Computed values

Ti-site Zn in amorphous Ti<sub>42</sub>Si<sub>8</sub>N<sub>50</sub>, mean value over the sites sampled; r²SCAN (remark: not checked against measurements; a learned potential made the glass; sites were chosen for an easy hop of the host's atom); impurity–vacancy binding energy with a neighboring V_Ti (positive values mean attraction): 0.21 eV; E<sub>m</sub> (hop into adjacent Ti vacancy): 0.31 eV
fluorine incorporated in place of oxygen in an amorphous oxide of In, Ga and Zn in the atomic ratio 3:1:2, O site with original O–In bond lengths of 2.08, 2.16, 2.20 and 2.28 Å, E<sub>F</sub> at the CBM, referenced to ½F<sub>2</sub> and ½O<sub>2</sub>; HSE06 (remark: a learned potential made the glass; not checked against measurements; one site in one model); E<sub>f</sub> (q = +1): -0.74 eV
non-crystalline In–Ga–Zn oxide with [In]:[Ga]:[Zn] = 2:1:1, In atom (neighbours O at 2.11, 2.12, 2.14, 2.16 and 2.36 Å; nearest metal Ga at 2.98 Å; 2.35 Å from the defect) at an O vacancy with one H 2.3 Å away (charge 0; as H on metal; the missing O was bonded to 4 In; the metals nearest to the vacant site are In at 1.9 Å, In at 2.3 Å, In at 2.6 Å, In at 2.8 Å and In at 3.5 Å); LAK on r2SCAN geometries (remark: a learned potential made the glass; this form is never the stable one in HSE06); s-orbital spin population in the atom's PAW sphere: 0.005 electrons; α minus β p-electron population in the atom's PAW sphere: 0.008 electrons; d-orbital spin population in the atom's PAW sphere: 0.005 electrons
the gas-phase ligand exchange SnH(CH3)3 + AlH3 → SnH2(CH3)2 + AlH2(CH3); ωB97M-V//ωB97X-D3(BJ) (remark: not checked against measurements); activation enthalpy at 298 K relative to the separated reactants on the singlet surface: 25.6 kJ/mol
amorphous Ga-Zn-O with Ga:Zn = 1:1, O atom (of a hydroxyl; neighbours Zn at 1.96 Å (which has 4 O), Ga at 2.11 Å (5 O), Zn at 2.27 Å (5 O); H at 0.974 Å; 0.97 Å from the defect) at interstitial H (charge -1; as a hydroxyl; nearest metals Zn at 2.4 Å, Zn at 2.5 Å, Ga at 2.6 Å, Ga at 2.8 Å and Zn at 3.0 Å); LAK ΔSCF on r2SCAN geometries (remark: a learned potential made the glass; metals trap two of the electrons; includes a lasting rearrangement of the glass; without the cell's charged background, about 0.2 eV higher per unit of positive charge); O 1s chemical shift in binding energy, referenced to the average of all O sites in the defect-free film: 0.67 eV
amorphous InGaZnO<sub>4</sub> with a surface OH density of 6.9 nm⁻², band of the bend of OH bonded to two Zn (the lower in wavenumber of 2 such; one mode per cell) at the reacting site after the step O-H* + MoO2Cl2 → O-MoO2Cl* + HCl, 1.2 nm² supercell; PBEsol (remark: such values missed their lab check in r2SCAN+rVV10; one small patch, and a learned potential made the glass; the product may have lower forms); ω<sub>harm</sub>: 636 cm-1
N vacancy near the pseudomorphic Al<sub>0.25</sub>Ga<sub>0.75</sub>N/GaN(0001) interface, 4.2 Å into the GaN from interface 1, the Ga face, (0001), of GaN against Al0.25Ga0.75N, total charge +2, reaction: H in the N vacancy → the vacancy + H on a nearby anion; HISS + transition-state theory with a kT/h prefactor (remark: one path at one site in one model; not checked against measurements); lg(k<sub>f</sub>/s⁻¹), ZPE-corrected, at 125 °C: -21.0; lg(k<sub>f</sub>/s⁻¹), ZPE-corrected, at 400 °C: -6.9
amorphous In-Zn-O with In:Zn = 1:1, In atom (neighbours O at 2.08, 2.08, 2.09 and 2.15 Å; nearest metal Zn at 3.27 Å; 1.75 Å from the defect) at an O vacancy (charge +2; the missing O was bonded to 4 In; nearest metals In at 1.7 Å, In at 2.5 Å, In at 2.7 Å, In at 2.7 Å and Zn at 3.5 Å); LAK ΔSCF on r2SCAN geometries (remark: not checked against measurements; a learned potential made the glass; the structure isn't a minimum in HSE06; without the cell's charged background, about 0.2 eV higher per unit of positive charge); In 3d chemical shift in binding energy, referenced to the average of all In sites in the defect-free film: 0.48 eV
near-interface N vacancy in Al<sub>2</sub>O<sub>3</sub>/GaN(0001), 4.1 Å inside GaN from interface 1, Al<sub>2</sub>O<sub>3</sub>/GaN on the (0001) Ga face; r²SCAN (remark: one site in one model; the same calculation in HSE06 missed its lab check); (+1/0) charge transition level above the VBM of GaN: 2.29 eV
single Cu adatom on Al(111) with Si in a quarter of its top layer; RPBE (remark: the same calculation in r2SCAN+rVV10 missed its lab check on metal adatoms; the adatom is metastable, as it's lower once it enters or rearranges the surface; it's partly embedded in the top layer; the added element's arrangement is assumed); adatom adsorption energy, E<sub>ads</sub> = E(slab+atom) − E(slab) − E(atom): -2.700 eV
fluorinated (101) surface of anatase TiO<sub>2</sub> carrying 5.2 terminal (singly bonded) and 5.2 bridging F per nm², surface Ti atom (bonded to 2 F and 4 O, and to O of the adsorbate; 1.5 Å below the adsorbate-free surface's top heavy atom) beside intact adsorbed MeOH, surface coverage 0.86 nm⁻²; PBEsol ΔSCF on r2SCAN+rVV10 geometries (remark: its lab check passed, but had no case like this; less sure for a transition metal in a compound); Ti 2p3/2 binding energy shift relative to the substrate peak: 0.69 eV
(2×2)-O/Ru(0001), 0.25 ML in hcp hollow sites, band of the C-C stretch of CH bonded to two C and Pt (mixed with the bend of CH bonded to two C and Pt; C-C stretch of CH3 bonded to C; the highest in wavenumber of 3 such; one mode per cell) at the reacting site after the step Pt(MeCp)Me3 → Pt(MeCp)Me2* + Me*, 1.0 nm² supercell; PBEsol (remark: not checked against measurements; the product may have lower forms); absolute IR intensity A per cell (E-field perpendicular to the surface): 15 km/mol
H-passivated Ge(111) surface with one H per top-layer Ge, ordered monolayer of the alkyne C6H10 (Ge-H* + R-C≡CH → Ge-CH=CHR*, R = butyl), molecular coverage 4.81 nm⁻², 2 per periodic cell; rev-vdW-DF2 (remark: this kind of calculation missed its lab check; such changes were mostly too negative); ΔWF upon coating (vacuum-level offset, band bending not included): -1.07 eV
alpha-aluminum(III) oxide, B-on-O substitution; DD-RSH-CAM; zero-phonon line for hole capture in charge state +2: 5.36 eV; lattice relaxation energy for hole capture by the +2 charge state: 2.18 eV; emission peak energy for radiative hole capture in charge state +2: 3.18 eV; emission FWHM at 300 K for hole capture in charge state +2: 1.14 eV
monoclinic zirconium(IV) oxide [P2<sub>1</sub>/c], Sr-on-Zr substitution neighboring a C-on-O substitution, charge -2, on the O site with 4 Zr at 2.15 to 2.27 Å, atom: C with 1 O at 1.55 Å, 3 Zr at 2.09 to 2.33 Å and 1 Sr at 2.54 Å, part of the defect; PBEsol ΔSCF on r2SCAN geometries (remark: such values missed their lab check; less sure, as charge may have moved towards the hole); C 1s XPS chemical shift vs. interstitial C (q = +4): -9.07 eV
cubic wolfram [Im-3m], step running along the [010] direction on the (100) facet, obtained from the unreconstructed stepped (701) surface with single-layer steps and 11.1 Å terraces; PBEsol (remark: rough, as it depends on the slab's thickness; such dipoles came out smaller than the few measured ones); step-induced dipole moment μ per edge repeat (μ > 0 lowers the work function): 0.029 D
β-gallium sesquioxide, O vacancy neighboring a Ca-on-Ga substitution, charge +1, on the Ga site with 4 O at 1.84 to 1.87 Å, the O site with 3 Ga at 1.84 to 1.94 Å and the Ga site with 6 O at 1.94 to 2.07 Å, atom: O with 2 Ga at 1.80 to 1.89 Å and 1 Ca at 2.17 Å, 2.2 Å from the defect; r²SCAN; ground-state q<sub>Bader</sub>(O): -1.32 e; O Bader charge variation ΔQ with respect to the perfect lattice: -0.02 e
amorphous In-Ga oxide (In:Ga = 1:5), Ga atom (bonded to 4 O; to 5 O without the defect; 2.36 Å from the defect) at an O vacancy with one H 2.9 Å away (charge -1; as H on metal; the missing O was bonded to 4 Ga; the metals nearest to the vacant site are Ga at 1.4 Å, Ga at 1.5 Å, Ga at 2.4 Å, Ga at 3.5 Å and Ga at 3.8 Å); HSE06 on r2SCAN geometries (remark: such values missed their lab check; a learned potential made the glass; metals trap two of the electrons, and in HSE06 such forms are almost never as stable as charge +1); nuclear quadrupole coupling constant C_Q of ⁷¹Ga: -16.5 MHz
2H-MoTe<sub>2</sub> (P63/mmc) substitutionally doped with tin to 5.4×10²⁰ cm⁻³ (4.17% of the molybdenum sites), bulk layered structure, periodically repeated neutral impurities, r2SCAN+rVV10 lattice of the pure host, spin-orbit coupling not included; r2SCAN on r2SCAN+rVV10 geometries (remark: not checked against measurements); theoretical doped-minus-undoped band gap difference using the host-like band edges: 0.151 eV
gallium mononitride, Be in an interstitial position neighboring a Be-on-Ga substitution, charge +1, Cs symmetry, local vibrational mode: the 2nd highest of 10; PBEsol at r2SCAN's lattice; harmonic vibrational wavenumber: 795 cm-1
4-layer stack of BN in Ab Bc Cb Ba stacking, site letters run upward through the stack, cations lowercase and anions uppercase; optB86b-vdW (remark: not checked against measurements; this method probably binds layers somewhat too strongly); areal binding energy per interlayer interface: 25.27 meV/Å²
Hf [P63/mmc], B trapped at a vacancy, B next to 6 Hf; PBEsol on rescaled r2SCAN geometries (remark: not checked against measurements; a site further from the vacancy may bind it more); binding energy E<sub>b</sub> between the vacancy and the B interstitial (zero-point vibrations omitted, positive if binding is favourable): -0.05 eV; zero-point-corrected vacancy binding energy E<sub>bind</sub> of interstitial B (ZPE from r2SCAN, positive when binding is favorable): -0.05 eV
WS2, recoiling S atom, 2H polytype, bonded to 3 W, 150-atom cell at 0 K, at r2SCAN+rVV10's lattice, kicked along [0.7 0.3 -1 0.48], 31° from pointing at a bonded neighbour, on a line that passes 0.8 Å from the S atom 4.4 Å ahead, one trajectory after a recoil of 56.3 eV; PBEsol on r2SCAN geometries (remark: not checked against measurements); max. PE over trajectory frames (perfect lattice taken as zero): 38.24 eV
amorphous Al3O3N, one Ne atom, at one cell's bottleneck, centred 1.84 Å from the nearest atom of the undisturbed glass, closest contact Ne to Al 2.04 Å; transition-state theory on r2SCAN+rVV10 (remark: not checked against measurements; a learned potential made the glass; bonds of the glass change; what the saddle joins is unconfirmed; the barrier is only a lower bound for its path; uncertain by an order of magnitude or more; a real film may be far more permeable); log10 of that cell's dilute-gas permeability in mol/(m s Pa) at 25 °C: -64.4; log10 of that cell's dilute-gas permeability in mol/(m s Pa) at 200 °C: -45.8; log10 of that cell's dilute-gas permeability in mol/(m s Pa) at 400 °C: -36.4
polar Pca2₁ ZrO<sub>2</sub> with cation-site fractions of 6.25% Y and 3.12% Mo, zero external stress, random alloy modelled by one Zr<sub>29</sub>Y<sub>2</sub>MoO<sub>64</sub> SQS; PBEsol (remark: not checked against measurements); direction-averaged optical permittivity: 5.59
Ni3Si [Pm-3m], dissolved Co, rich limits set by the pure elements or spontaneous vacancies, ignoring other compounds; PBEsol on r2SCAN geometries (remark: the same calculation in r2SCAN missed its lab check; this route is in doubt); activation energy for Ni-vacancy-mediated diffusion at equilibrium under Ni-rich conditions, referenced to the most stable site: 2.94 eV; activation energy for Ni-vacancy-mediated diffusion at equilibrium under Si-rich conditions, referenced to the most stable site: 2.23 eV
tetragonal titanium monoaluminide [P4/mmm], L1₀, uniaxial compressive stress along [100], all other stress components zero; r²SCAN (remark: run without spin, though a magnetic state lies lower at the highest stress); elastic strain energy per atom under a compressive strain of 0.8%: 0.4 meV/atom; elastic strain energy per atom under a compressive strain of 2%: 2.5 meV/atom; elastic strain energy per atom under a compressive strain of 4%: 9.1 meV/atom; elastic strain energy per atom under a compressive strain of 6%: 19.7 meV/atom; elastic strain energy per atom under a compressive strain of 8%: 34.5 meV/atom; elastic strain energy per atom under a compressive strain of 10%: 53.4 meV/atom
non-crystalline In–Ga–Zn oxide with [In]:[Ga]:[Zn] = 4:1:1, O atom (bonded to 3 In; 3.67 Å from the defect) at interstitial H (charge -1; as H on metal; nearest metals Zn at 1.6 Å, In at 2.4 Å, Ga at 2.9 Å, In at 3.0 Å and In at 3.0 Å); LAK on r2SCAN geometries (remark: such values missed their lab check; a learned potential made the glass; usually not the lowest form at this charge); C_Q (e²qQ/h) of ¹⁷O: 4.52 MHz
amorphous In-Zn-O with In:Zn = 1:5, Zn atom (bonded to 4 O; 2.17 Å from the defect) at an O vacancy holding two H (charge +2; as one H on metal and a hydroxyl; the missing O was bonded to 4 Zn; nearest metals Zn at 1.9 Å, Zn at 2.0 Å, Zn at 2.2 Å, Zn at 2.4 Å and Zn at 2.7 Å); HSE06 on r2SCAN geometries (remark: such values missed their lab check; a learned potential made the glass; the sign means little, as η is near 1); ⁶⁷Zn NMR quadrupolar coupling parameter C_Q: 11.2 MHz
the reaction Al(CH3)3* → Al(CH3)2* + CH3* on Mo(321) precovered with 3.0 (CH3)3CN per nm², 1.67 nm² cell; harmonic transition-state theory on r2SCAN+rVV10//rev-vdW-DF2 (remark: the same calculation in rev-vdW-DF2 missed its lab check on clean surfaces' barriers; the layer has a lower arrangement that the search missed; the layer rearranges into a higher form than its reference, and a lower one may exist; the search may have missed a lower arrangement of the layer; may be too fast, as any rise to the separated fragments isn't counted); log10 γ (reaction probability per gas-phase collision with the surface, no blocking by the layer, 300 °C): 0.0
AlN (P63mc) with Se on 6.25% of the N sites (3.0×10²¹ cm⁻³), periodic array of neutral dopants, at the undoped r2SCAN lattice, no spin-orbit coupling; HSE06 on r2SCAN geometries (remark: not checked against measurements); theoretical undoped band-gap energy E<sub>g0</sub>: 5.584 eV
non-crystalline In–Ga–Zn oxide with [In]:[Ga]:[Zn] = 1:3:2, O atom (bonded to 2 In and 2 Zn; 2.99 Å from the defect) at an O vacancy (charge 0; the missing O was bonded to 1 In and 2 Zn; nearest metals Zn at 1.8 Å, In at 1.8 Å, Zn at 1.8 Å, In at 3.4 Å and In at 3.4 Å); r²SCAN (remark: such values missed their lab check; a learned potential made the glass); C_Q (e²qQ/h) of ¹⁷O: -0.77 MHz; asymmetry η<sub>Q</sub> of the quadrupole coupling tensor: 0.70